Calculated properties

1. CFO(ads) → CF(ads) + O(ads) on the Rh(100) surface: r2SCAN+rVV10//rev-vdW-DF2 (remark: the same calculation in rev-vdW-DF2 missed its lab check) activation barrier relative to the adsorbed reactant 1.14 eV
2. the reaction MoO2Cl2* → MoO2Cl* + Cl* on Mo(110) precovered with 14.3 Al per nm², 1.12 nm² cell: RPBE//rev-vdW-DF2 (remark: it may split as it lands) activation barrier relative to the adsorbed reactant 0.28 eV
3. bond-breaking step that turns adsorbed Al(CH3)2F into adsorbed Al(CH3)2 plus fluorine adatom on Al/Ru-terminated RuAl(110): r2SCAN+rVV10//rev-vdW-DF2 (remark: the same calculation in rev-vdW-DF2 missed its lab check; the slab's lower magnetic state isn't used) activation barrier relative to the adsorbed reactant 0.82 eV, transition-state energy relative to the gas-phase reactant -1.26 eV
4. the reaction SiH2CH2CHCH2* → CH2CHCH2* + SiH2* on Ni/Si-terminated NiSi(010) (axes b < a < c): optB88-vdW//rev-vdW-DF2 (remark: the same calculation in rev-vdW-DF2 missed its lab check) activation barrier relative to the adsorbed reactant 0.99 eV
5. the reaction Ru(tmm)(CO)3* → Ru(CH2C(CH)CH2)(CO)3* + H* on Ru(10-15) precovered with 11.8 H per nm², 1.69 nm² cell, tmm: trimethylenemethane: optB88-vdW//rev-vdW-DF2 (remark: the same calculation in rev-vdW-DF2 missed its lab check on clean surfaces' barriers; a ligand is bound by another atom than usual) activation barrier relative to the adsorbed reactant 1.17 eV
6. bond-breaking step N2O* → N2* + O* on oxygen-precovered iridium (111), 9.7 O nm⁻², surface cell area 1.03 nm²: rev-vdW-DF2 (remark: this method missed its lab check on clean surfaces' barriers; the layer rearranges into a higher form than its reference, and a lower one may exist; the search may have missed a lower arrangement of the layer) activation barrier relative to the adsorbed reactant 0.75 eV, reverse E_a relative to isolated adsorbed products 1.76 eV, transition-state energy relative to the gas-phase reactant 0.53 eV
7. reaction Al(N(CH3)2)3* → Al(N(CH3)2)2* + N(CH3)2* on Al/Sc-terminated Al3Sc(111) precovered with 3.4 N(CH3)2 per nm², surface cell area 2.03 nm²: optB88-vdW//rev-vdW-DF2 (remark: the same calculation in rev-vdW-DF2 missed its lab check on clean surfaces' barriers; the layer rearranges into a higher form than its reference, and a lower one may exist) activation barrier relative to the adsorbed reactant 0.58 eV
8. reaction AlH(dmap)* → Al(dmap)* + H* on Al-terminated NiAl(100), dmap: 1-dimethylamino-2-propoxide: rev-vdW-DF2 (remark: this method missed its lab check) activation barrier relative to the adsorbed reactant 0.38 eV
9. elementary step cyclo[CH(CH2CH3)CH2CH2CH2CH2]_ads → cyclo[C(CH2CH3)CH2CH2CH2CH2]_ads + H_ads at the Al-terminated Ni2Al3(10-11) surface: rev-vdW-DF2 (remark: this method missed its lab check) activation barrier relative to the adsorbed reactant 1.54 eV, transition-state energy relative to the gas-phase reactant 0.96 eV
10. reaction Ti(C6H6)2* → Ti(cyclo[CCHCHCHCHCH])(C6H6)* + H* on Si-terminated C54-TiSi2(111) precovered with 8.8 Si per nm², surface cell area 1.82 nm²: rev-vdW-DF2 (remark: this method missed its lab check on clean surfaces' barriers; the search may have missed a lower arrangement of the layer) activation barrier relative to the adsorbed reactant 1.19 eV, transition-state energy relative to the gas-phase reactant -0.82 eV, ΔE_TS relative to the clean surface (gas-phase reference for both) -0.35 eV
11. the reaction CH2C(C)CH* → CH2CC* + CH* on Al-terminated D023-ZrAl3(110): optB88-vdW//rev-vdW-DF2 (remark: the same calculation in rev-vdW-DF2 missed its lab check) activation barrier relative to the adsorbed reactant 1.49 eV
12. CCHCHC(O)CCHCHC* fragmentation step giving CCHCHCO* + CCHCHC* on an Pt(111) slab: RPBE//rev-vdW-DF2 activation barrier relative to the adsorbed reactant 0.96 eV
13. the reaction MoBr4* → MoBr3* + Br* on Si-terminated tetragonal MoSi2(112) precovered with 5.6 I per nm², 1.24 nm² cell: rev-vdW-DF2 (remark: this method missed its lab check on clean surfaces' barriers; the surface itself rearranges; the layer rearranges into a higher form than its reference, and a lower one may exist; the search may have missed a lower arrangement of the layer) activation barrier relative to the adsorbed reactant 0.88 eV, transition-state energy relative to the gas-phase reactant 0.47 eV, ΔE_TS relative to the clean surface (gas-phase reference for both) 3.40 eV